First-principles data

amorphous HfO₂ with a Ba₃Co overlayer by r2SCAN (remark: a learned potential made the glass) => vacuum work function of the separated metal slab 2.366 eV
amorphous ZrO₂ with a crystalline Ta₃AlC₄ overlayer by r2SCAN (remark: a learned potential made the glass) => vacuum work function of the separated metal slab 3.521 eV, unrelaxed interfacial separation energy per unit area 1.978 J m-2